{"formula": "dissociation of adsorbed Si3H8 into adsorbed SiH3SiHSiH3 and adsorbed H on the Si-terminated (011) surface of MnP-type RhSi (b < a < c setting) precovered with 10.1 F per nm²", "case": "surface cell area 1.58 nm²", "xc": "harmonic transition-state theory on rev-vdW-DF2", "remark": "this method missed its lab check on clean surfaces' barriers; the surface itself rearranges; the layer rearranges into a lower form than its reference; the layer has a lower arrangement that the search missed; counts from the reactant's rearranged layer; the top may be too high, as its layer is in a higher form than the reactant's; may include a further rebuilding of the surface; DFT didn't follow the whole path", "log10 of the forward rate constant in s⁻¹ (200 °C)": 11.2, "log10 of the forward rate constant in s⁻¹ (300 °C)": 11.5, "log10 of the forward rate constant in s⁻¹ (400 °C)": 11.7}
{"formula": "reaction Al(CH2CHCH2)(N(CH3)2)2* → Al(N(CH3)2)2* + CH2CHCH2* on Al-terminated Ni2Al3(10-11)", "xc": "harmonic transition-state theory on rev-vdW-DF2", "remark": "this method missed its lab check on barriers; the barrier may be too low, as DFT didn't follow the whole path; the barrier may be far too high, as the path may not begin at the reactant's lowest pose", "log10 of the forward rate constant in s⁻¹ (200 °C)": 6.8, "log10 of the forward rate constant in s⁻¹ (300 °C)": 8.0, "log10 of the forward rate constant in s⁻¹ (400 °C)": 8.9, "log10 of the backward rate constant in s⁻¹ (300 °C, per site at unit coverages)": 4.1, "log10 of the reaction probability per collision from the gas (300 °C)": 0.0}
{"formula": "AlH2(C5H5)(ads) → AlH(C5H5)(ads) + H(ads) on RhAl(110) with mixed Al/Rh termination", "xc": "harmonic transition-state theory on rev-vdW-DF2", "remark": "this method missed its lab check on barriers; an adsorbate's ring lies on the surface, and has nearly left its metal", "log10 of the forward rate constant in s⁻¹ (200 °C)": 12.8, "log10 of the forward rate constant in s⁻¹ (300 °C)": 12.8, "log10 of the forward rate constant in s⁻¹ (400 °C)": 12.9, "log10 of the backward rate constant in s⁻¹ (300 °C, per site at unit coverages)": 12.5}
{"formula": "the reaction MoO2(acac)2* → MoO(acac)2* + O* on Mo(110) precovered with 1.7 acac per nm²", "case": "1.75 nm² cell, acac: acetylacetonate", "xc": "harmonic transition-state theory on optB88-vdW//rev-vdW-DF2", "remark": "the same calculation in rev-vdW-DF2 missed its lab check on clean surfaces' barriers; the saddle has no imaginary mode on a rigid slab; the layer rearranges into a higher form than its reference, and a lower one may exist; the search may have missed a lower arrangement of the layer; may be too fast, as any rise to the separated fragments isn't counted", "log10 of the forward rate constant in s⁻¹ (200 °C)": 1.8, "log10 of the forward rate constant in s⁻¹ (300 °C)": 3.7, "log10 of the forward rate constant in s⁻¹ (400 °C)": 5.0, "log10 of the reaction probability per collision from the gas (300 °C, if the layer doesn't block it)": 0.0}
{"formula": "the reaction Al(N(CH3)2)3* → Al(N(CH3)2)2* + N(CH3)2* on Al-terminated RuAl(100) precovered with 1.9 Me-amd per nm²", "case": "1.61 nm² cell, Me-amd: N,N'-dimethylacetamidinate", "xc": "harmonic transition-state theory on rev-vdW-DF2", "remark": "this method missed its lab check on clean surfaces' barriers; may be too fast, as any rise to the separated fragments isn't counted", "log10 of the forward rate constant in s⁻¹ (200 °C)": 4.5, "log10 of the forward rate constant in s⁻¹ (300 °C)": 6.0, "log10 of the forward rate constant in s⁻¹ (400 °C)": 7.1, "log10 of the reaction probability per collision from the gas (300 °C, if the layer doesn't block it)": 0.0}
{"formula": "reaction Ni(CH2CHCH2)(Cp)* → Ni(cyclo[CCHCHCHCH])(CH2CHCH2)* + H* on Ni/Si-terminated NiSi(111) precovered with 5.2 Cl per nm²", "case": "surface cell area 1.16 nm²", "xc": "harmonic transition-state theory on r2SCAN+rVV10//rev-vdW-DF2", "remark": "the same calculation in rev-vdW-DF2 missed its lab check on clean surfaces' barriers; the layer rearranges into a higher form than its reference, and a lower one may exist; the search may have missed a lower arrangement of the layer; may be too fast, as any rise to the separated fragments isn't counted", "log10 of the forward rate constant in s⁻¹ (200 °C)": 1.3, "log10 of the forward rate constant in s⁻¹ (300 °C)": 3.1, "log10 of the forward rate constant in s⁻¹ (400 °C)": 4.4, "log10 of the reaction probability per collision from the gas (300 °C, if the layer doesn't block it)": -7.9}
{"formula": "acac_ad + CH3OH_ad → Hacac_ad + CH3O_ad on the (100) surface of Rh", "case": "Hacac: acetylacetone (enol), acac: acetylacetonate", "xc": "harmonic transition-state theory on optB88-vdW//rev-vdW-DF2", "remark": "the same calculation in rev-vdW-DF2 missed its lab check on barriers; close to its periodic image, so may depend on the cell's size; a lower minimum lies just before the saddle", "log10 of the forward rate constant in s⁻¹ (200 °C, per site at unit coverages)": 11.5, "log10 of the forward rate constant in s⁻¹ (300 °C, per site at unit coverages)": 11.4, "log10 of the forward rate constant in s⁻¹ (400 °C, per site at unit coverages)": 11.3}
{"formula": "reaction Me-amd* → CH3CNCH3* + CH3N* on Co/Si-terminated CoSi2(110)", "case": "Me-amd: N,N'-dimethylacetamidinate", "xc": "harmonic transition-state theory on RPBE//rev-vdW-DF2", "log10 of the forward rate constant in s⁻¹ (200 °C)": 2.2, "log10 of the forward rate constant in s⁻¹ (300 °C)": 4.0, "log10 of the forward rate constant in s⁻¹ (400 °C)": 5.2, "log10 of the backward rate constant in s⁻¹ (300 °C, per site at unit coverages)": -3.3}
{"formula": "surface reaction CCCH2CH2CHO* + O* ⟶ CCCH2CH2CO* + OH* on the Ir(100) slab", "xc": "harmonic transition-state theory on r2SCAN+rVV10//rev-vdW-DF2", "remark": "the same calculation in rev-vdW-DF2 missed its lab check on barriers", "log10 of the forward rate constant in s⁻¹ (200 °C, per site at unit coverages)": 6.7, "log10 of the forward rate constant in s⁻¹ (300 °C, per site at unit coverages)": 7.8, "log10 of the forward rate constant in s⁻¹ (400 °C, per site at unit coverages)": 8.6, "log10 of the backward rate constant in s⁻¹ (300 °C, per site at unit coverages)": 0.9}
{"formula": "the reaction Hf(CH3O)(MeCp)2(CH3)* → Hf(CH3O)(MeCp)(CH3)* + (MeCp)* on Hf/N-terminated HfN(100)", "xc": "harmonic transition-state theory on rev-vdW-DF2", "remark": "this method missed its lab check on barriers; only an estimate, as no saddle converged", "log10 of the forward rate constant in s⁻¹ (200 °C)": 9.2, "log10 of the forward rate constant in s⁻¹ (300 °C)": 9.9, "log10 of the forward rate constant in s⁻¹ (400 °C)": 10.4, "log10 of the backward rate constant in s⁻¹ (300 °C, per site at unit coverages)": 0.7, "log10 of the reaction probability per collision from the gas (300 °C)": 0.0}
{"formula": "the reaction Al(CH2CHCH2)Cl* → AlCl* + CH2CHCH2* on Al-terminated NiAl(100)", "xc": "harmonic transition-state theory on r2SCAN+rVV10//rev-vdW-DF2", "remark": "the same calculation in rev-vdW-DF2 missed its lab check on barriers; the saddle has no imaginary mode on a rigid slab; the barrier may be too low, as DFT didn't follow the whole path", "log10 of the forward rate constant in s⁻¹ (200 °C)": 9.6, "log10 of the forward rate constant in s⁻¹ (300 °C)": 10.1, "log10 of the forward rate constant in s⁻¹ (400 °C)": 10.4, "log10 of the backward rate constant in s⁻¹ (300 °C, per site at unit coverages)": 3.9}
{"formula": "RuO4* → RuO3* + O* on Ru(10-15) precovered with 8.9 NH/nm²", "case": "surface cell area 1.35 nm²", "xc": "harmonic transition-state theory on r2SCAN+rVV10//rev-vdW-DF2", "remark": "the same calculation in rev-vdW-DF2 missed its lab check on clean surfaces' barriers; the layer rearranges into a higher form than its reference, and a lower one may exist; no saddle, as the path falls straight to the products; may be too fast, as any rise to the separated fragments isn't counted; further bonds break past the saddle", "log10 of the forward rate constant in s⁻¹ (200 °C)": 10.7, "log10 of the forward rate constant in s⁻¹ (300 °C)": 11.0, "log10 of the forward rate constant in s⁻¹ (400 °C)": 11.2, "log10 of the reaction probability per collision from the gas (300 °C, if the layer doesn't block it)": 0.0}